HSE06@PBE run on rhombohedral Al2 O6 Sr1 Zr1 (R32, #155), at 12 GPa finished: computed minimum direct energy gap = 5.669 eV
r²SCAN run on orthorhombic Al2 Nb1 O8 Ta1 (Pnc2, #30), (100) plane strained biaxially by -0.75% (remark: doubtful) finished: harmonic average of the effective mass of holes over crystal directions = 1.500 m0
r²SCAN run on rhombohedral Au1 Cu1 Ni4 Sn2 (R-3m, #166), (0001) plane strained biaxially by +1.5% finished: density of electronic states g(E) within roughly 0.2 eV on either side of the Fermi level = 0.489 states/eV per atom
GGA-PBE run on cubic BaZrO3 (Pm-3m, #221) finished: bulk modulus = 150 GPa
LDA run on trigonal S3 Se1 Ta1 W1 (P3m1, #156), lattice parameters set to WReS3Se values finished: density of electronic states g(E) within roughly 0.2 eV on either side of the Fermi level = 0.545 states/eV per atom
GGA-PBE run on Nb1 S2 Se2 Ta1, isolated sheet, in-plane εxx = εyy = -0.8% finished: electron work function = 4.93 eV
HSE06@PBE run on Sn5Ge3O8 (Cm) finished: computed band gap = 1.41 eV
GGA-PBEsol run on B2 NiAl (Pm-3m, #221), (111) plane strained biaxially by -0.8% finished: lowest zone-center optical phonon frequency (negative if imaginary) = 298.9 1/cm